Simulation summary

With DFT (r2SCAN), we obtain for YSc3Zn8 (P3m1) a rigidity modulus of 52.2 GPa, an elastic modulus (E) of 131 GPa, a Poisson ratio (ν) of 0.25, a crystal density of 6.04 g/cc, a K of 86.8 GPa and a universal elastic anisotropy (A_U) of 0.00.
With r²SCAN+rVV10, we obtain for AgSbSe2 (C2/c) a rigidity modulus of 11.3 GPa, an elastic modulus (E) of 29.6 GPa, a Poisson ratio (ν) of 0.31, a crystal density of 6.36 g/cc, a K of 22.2 GPa and a universal elastic anisotropy (A_U) of 2.3. Measurements on AgSbSe2 (halite, Fm-3m) find a density of 6.6 g/cm³.